Calculated properties

crystal, symmetry, method, remark, result
Rb2PuZrSe4, P2/m, r2SCAN+rVV10, -, N(EF) 0.43 per eV per atom
BaCaNi3Ge2, Pmma, r²SCAN, -, ρλ product along the least favorable axis 130 ×10⁻¹⁶ Ω m²
MnNi3O12Y4, "P-1, triclinic", r2SCAN+U, -, average volume per atom 10.7 Å3/atom
CrP2S7Tl, "C2, monoclinic", r²SCAN, -, energy above the convex hull 0.0 meV atom⁻¹; cohesive energy 3.54 eV per atom; volumetric mass density 3.44 g/cm³; SOC-corrected formation energy -0.522 eV per atom
ThPtGa, P-62m, r²SCAN, -, Im ε_inter at ħω = 3 eV 14; Im ε_inter at ħω = 5 eV 13
BeCsSe3Tb, "Cmcm, orthorhombic", r2SCAN+rVV10 shifted to the HSE06 gap, 4f levels left out, photon energy at which the direct absorption coefficient reaches 1 μm⁻¹ 2.98 eV; theoretical optical absorption onset relative to Eg 0.11 eV; photon energy at which the direct absorption coefficient reaches 10 μm⁻¹ 3.61 eV; α at 589 nm (direct transitions only) 0.00 per μm; ideal solar cell efficiency for a 0.5 μm thick absorber with direct absorption only 4.5 %
C13H12F2N2O4, "Pc, monoclinic", r2SCAN+rVV10, -, average volume per atom 9.1 Å3/atom
CaCo2O8P2, "P-1, triclinic", HSE, -, theoretical bandgap energy 4.83 eV
Cu2SiZn, "R-3m, rhombohedral", r²SCAN, -, Im ε_inter at ħω = 0.5 eV 81; Im ε_inter at ħω = 0.75 eV 76; Im ε_inter at ħω = 1 eV 57; Im ε_inter at ħω = 1.25 eV 35; Im ε_inter at ħω = 1.5 eV 44; Im ε_inter at ħω = 2 eV 27
Ca2Ni2Rh, Immm, r²SCAN, -, "L* 79; redness (a*) 0.00; CIE 1976 b* coordinate 1; CIE 1976 a,b chroma 1"
Ge2Se6Sn, "C2/c, monoclinic", r2SCAN+rVV10, -, electron mass in a direction 8° away from the perpendicular to the b–c plane 0.32 m_e; b-axis electron effective mass 0.44 m_e; electron mass 8° off the c-axis 0.49 m_e
Co3SiTa2, "P63/mmc, hexagonal", r²SCAN, -, bulk modulus B0 266 GPa
As6Ge6Na, "C2/m, monoclinic", r²SCAN, -, optical absorption per unit volume of a small spherical particle in water between 400 and 700 nm 5.8 μm²/μm³; optical absorption per unit volume of a small spherical particle in water between 700 and 1350 nm 5.5 μm²/μm³
Ti3VIr2, P-3m1, r²SCAN, -, average volume per atom 14.8 Å3/atom
Pd6Ag2P, Fm-3m, r²SCAN, -, stiffness matrix element C11 196 GPa; stiffness matrix element C12 126 GPa; stiffness matrix element C44 23.4 GPa
Cu5Pt6Sn, "Immm, orthorhombic", r²SCAN, -, "L* 80; redness (a*) 1; CIE 1976 b* coordinate -1; CIE 1976 a,b chroma 1"